Simulation summary

Task: estimate the r2SCAN+D3(BJ) result for CCl2F2 in Fdd2, orthorhombic (at p = 3 GPa) (remark: doubtful).
Answer: hole effective mass m_h* harmonically averaged over directions 5.575 m_e

Task: estimate the PBEsol+D3 result for AuGaClBr3 in P1, triclinic.
Answer: hole effective mass m_h* harmonically averaged over directions 1.071 m_e

Task: estimate the r2SCAN result for LaYO3 in Imma (+2% biaxial strain in the (100) plane, other dimensions held).
Answer: hole effective mass m_h* harmonically averaged over directions 1.157 m_e, E(ε) − E(0) 12.25 meV atom⁻¹ and average in-plane normal stress (+ tensile, − compressive) 6.394 GPa

Q: What does r2SCAN give for zinc-blende BeSe in F-43m, cubic ((111)-plane biaxial strain: -2%)?
A: The hole effective mass m_h* harmonically averaged over directions is 0.366 m_e, the E(ε) − E(0) is 8.916 meV atom⁻¹ and the average in-plane normal stress (+ tensile, − compressive) is -4.213 GPa.

Q: What does r2SCAN+D3(BJ) give for LiYI4 in C2/m, monoclinic?
A: The hole effective mass m_h* harmonically averaged over directions is 1.622 m_e and the energy relative to the ordered P2/m structure is 40.65 meV atom⁻¹.

Task: estimate the PBEsol result for SrCaPd2O6 in Amm2 (-2.4% uniaxial strain along [010], other dimensions held).
Answer: hole effective mass m_h* harmonically averaged over directions 2.093 m_e, E(ε) − E(0) 6.921 meV atom⁻¹ and tension-positive uniaxial stress -7.906 GPa

Q: What does PBEsol give for AlInCr2O8 in P-3m1?
A: The hole effective mass m_h* harmonically averaged over directions is 1.427 m_e, the shear modulus (VRH average) is 18.35 GPa, the Young's modulus E in the Hill approximation is 48.85 GPa, the stiffness matrix element C11 is 119.8 GPa and the stiffness matrix element C12 is 93.24 GPa.

Q: What does PBEsol give for AgCdSbS4 in C2, monoclinic (C2 configuration) (remark: doubtful)?
A: The hole effective mass m_h* harmonically averaged over directions is 1.841 m_e.

Q: What does TM give for BaCaNH in P63mc (remark: doubtful)?
A: The hole effective mass m_h* harmonically averaged over directions is 1.832 m_e.

Task: estimate the r2SCAN+D3(BJ) result for C3H5NS2 in P-1, triclinic (at p = 3 GPa).
Answer: hole effective mass m_h* harmonically averaged over directions 1.004 m_e

Task: estimate the mBJ result for HfSn3O8 in P2 (at 12 GPa) (remark: doubtful).
Answer: hole effective mass m_h* harmonically averaged over directions 2.894 m_e

Q: What does GFN1-xTB (tight binding) give for 8H-SiC ((11-20)-plane biaxial strain: -0.8%)?
A: The hole effective mass m_h* harmonically averaged over directions is 0.919 m_e, the E(ε) − E(0) is 2.061 meV atom⁻¹ and the average in-plane normal stress (+ tensile, − compressive) is -3.686 GPa.
When unstrained SiC (α, P63mc) is measured, the hole mass is 1 m_e (weighted average).